Simulation summary

- Ti$_{4}$Ba$_{3}$O$_{9}$ (space group R-3m), sodium replacing barium (12-fold site), site fraction 1/6: r2SCAN meta-GGA substitution energy E$_{sub}$ 1.49 eV
- Ga$_{3}$In$_{4}$Sb$_{7}$ (space group I-4m2), zinc replacing gallium (site 2 of 2), site fraction 1/6: r²SCAN+D3(BJ) (remark: doubtful: it includes the strain energy of another functional's geometry) substitution energy E$_{sub}$ 0.50 eV
- Ta2Ru3Co3 (space group P-4m2), Pt substituting for Co (next to 4 Co, 4 Ru and 4 Ta), 1 in 12: BLYP (remark: doubtful: it includes the strain energy of another functional's geometry) substitution energy E$_{sub}$ -0.78 eV
- YB$_{6}$ (yttrium hexaboride) (space group Pm-3m), ruthenium replacing yttrium, site fraction 1/8: optB88-vdW (remark: doubtful: it includes the strain energy of another functional's geometry) substitution energy E$_{sub}$ 4.94 eV
- Os$_{2}$YbSi$_{2}$ (space group I4/mmm), gallium replacing silicon, site fraction 1/10: PET-OMat-S (machine-learned potential) substitution energy E$_{sub}$ 1.37 eV
- Ga$_{3}$ZnAu$_{4}$Ba$_{2}$ (space group C222), aluminum replacing gallium (4-fold site), site fraction 1/9: PET-MAD-S 1.6 (machine-learned potential) substitution energy E$_{sub}$ -0.01 eV
- rhombohedral bismuth ferrite, hafnium replacing bismuth, site fraction 1/6: rSCAN (remark: doubtful: it includes the strain energy of another functional's geometry) substitution energy E$_{sub}$ -5.84 eV
- A15 niobium-germanium, gold replacing niobium, site fraction 1/24: r2SCAN meta-GGA substitution energy E$_{sub}$ 0.02 eV
- Rh$_{4}$YSi$_{2}$ (space group P4$_{2}$/mnm), gallium replacing silicon, site fraction 1/8: optB88-vdW (remark: doubtful: it includes the strain energy of another functional's geometry) substitution energy E$_{sub}$ 0.86 eV
- Ti$_{2}$LaBaO$_{5}$ (space group P4/mmm), potassium replacing barium, site fraction 1/4: r2SCAN meta-GGA substitution energy E$_{sub}$ 1.05 eV
- NiPdGe (space group P4/nmm), gold replacing nickel, site fraction 1/8: DFT (PBEsol) substitution energy E$_{sub}$ 1.56 eV
- MgCa$_{2}$O$_{3}$ (space group P-3m1), sulfur replacing oxygen (next to 3 Ca and 3 Mg), site fraction 1/12: r²SCAN+rVV10 substitution energy E$_{sub}$ 3.42 eV
- wurtz-stannite Cu$_{2}$MgSiS$_{4}$, molybdenum replacing silicon, site fraction 1/4: DFT (PBEsol) substitution energy E$_{sub}$ 1.87 eV
- PuBr3 (space group Cmcm), La substituting for Pu, 1 in 6: rVV10 substitution energy E$_{sub}$ -1.38 eV
- MoSi2-type Au2Al (space group I4/mmm), Ge substituting for Al, 1 in 16: DFT (PBEsol) substitution energy E$_{sub}$ 1.32 eV
- Ir$_{3}$Sr$_{2}$O$_{8}$ (space group C2/m), sulfur replacing oxygen (site 3 of 3), site fraction 1/16: vdW-DF-cx (remark: doubtful: it includes the strain energy of another functional's geometry) substitution energy E$_{sub}$ 2.07 eV
- In$_{3}$Rh$_{2}$La$_{3}$ (space group P31m), mercury replacing indium, site fraction 1/9: r²SCAN+D3(BJ)-ATM+SOC (remark: doubtful: it includes the strain energy of another functional's geometry) substitution energy E$_{sub}$ -0.07 eV
- MnP-type platinum silicide, niobium replacing silicon, site fraction 1/16: SOGGA (remark: doubtful: it includes the strain energy of another functional's geometry) substitution energy E$_{sub}$ 2.02 eV
- CuCo$_{3}$S$_{8}$ (space group R-3), tellurium replacing sulfur (next to 3 Co and 1 S), site fraction 1/16: HSE06 hybrid DFT substitution energy E$_{sub}$ 0.66 eV
- In2Al3As3Sb2 (space group Imm2), P substituting for Sb (next to 4 Al), 1 in 10: r²SCAN+SOC (remark: doubtful: it includes the strain energy of another functional's geometry) substitution energy E$_{sub}$ -0.80 eV
- Ta$_{4}$N$_{5}$ (space group I4/m), lead replacing tantalum, site fraction 1/16: DFT (PBEsol) substitution energy E$_{sub}$ 7.51 eV
- ordered ZnS$_{0.75}$Se$_{0.25}$ (space group Pmc2$_{1}$), boron replacing zinc (site 2 of 4), site fraction 1/16: r²SCAN+D3(BJ) (remark: doubtful: it includes the strain energy of another functional's geometry) substitution energy E$_{sub}$ 3.89 eV
- Cu3Au-type Ni$_{3}$Pt, gold replacing platinum, site fraction 1/8: DFT-LDA (remark: doubtful: it includes the strain energy of another functional's geometry) substitution energy E$_{sub}$ 0.55 eV
- Ge$_{6}$Si$_{3}$C (space group Cm), tin replacing germanium (site 3 of 6), site fraction 1/18: HSE06 hybrid DFT substitution energy E$_{sub}$ 0.72 eV